DFT results

monoclinic Y2Cu2TeS3 [Cm]; HSE06 hybrid DFT (remark: doubtful: it includes the strain energy of another functional's geometry); energy of mixing from YCuS2 and YCuTe2 in the P3m1 structure: 72.53 meV/atom
monoclinic YCuTeS [Cm]; BLYP; energy of mixing from YCuS2 and YCuTe2 in the P3m1 structure: 33.45 meV/atom